DFT results

Calculations on a neutral As-on-Ga antisite (site 2 of 2) in Ga2NAs (Pmc21) (32-atom cell, from the pure elements) with DFT-r2SCAN yield an E_f of 1.94 eV.

Calculations on the neutral point defect V_Ag in Zr2AgIn (I4/mmm) (32-atom cell, from the pure elements) with r²SCAN+SOC yield an E_f of 1.74 eV.

With SCAN, we obtain for the neutral point defect Mo_Cr in MoCr2 (Fd-3m) (24-atom cell, Mo-rich) (remark: doubtful: it includes the strain energy of another functional's geometry) an E_f of 0.73 eV.

Calculations on the neutral point defect V_Ga (5-fold site) in LaRhNiGa2 (P4/nmm) (30-atom cell, from the pure elements) with DFT-HSE06 (remark: doubtful: it includes the strain energy of another functional's geometry) yield an E_f of 2.91 eV.

Calculations on a neutral S vacancy (next to 1 Hg and 3 Zn) in CdHg2ZnS4 (R3m) (32-atom cell, from the pure elements) with PET-OMAD-S+D3(BJ) (machine-learned potential) yield an E_f of 2.43 eV.

With DFT-r2SCAN, we obtain for the neutral point defect V_Pd (next to 7 Au, 1 In and 4 Pd) in Pd6Au5In (Immm) (36-atom cell, from the pure elements) an E_f of 1.00 eV.

Calculations on the neutral point defect S_Nb (13-fold site) in Nb5S2 (P-1) (28-atom cell, Nb-rich) with DFT-PBEsol yield an E_f of 2.48 eV.

Calculations on the neutral point defect Nb_Ta in Ti3Ta2NbRu6 (I4/mmm) (24-atom cell, from the pure elements) with DFT-r2SCAN yield an E_f of 0.30 eV.

Calculations on the neutral point defect V_Al (site 3 of 3) in AgAl6 (R-3m) (28-atom cell, Ag-rich) with MS0 (remark: doubtful: it includes the strain energy of another functional's geometry) yield an E_f of 0.77 eV.

With PET-OMat-S (machine-learned potential), we obtain for a neutral Y vacancy (site 2 of 3) in Y5CN4 (R-3m) (30-atom cell, from the pure elements) an E_f of 7.39 eV.

Calculations on the neutral point defect V_Sb in RuSbP (Pmn2_1) (24-atom cell, from the pure elements) with DFT-r2SCAN yield an E_f of 2.10 eV.

Calculations on the neutral point defect Zn_Ge (5-fold site) in Sr2ZnGa4Ge3 (P-4m2) (30-atom cell, from the pure elements) with DFT-HSE06 (remark: doubtful: it includes the strain energy of another functional's geometry) yield an E_f of 0.00 eV.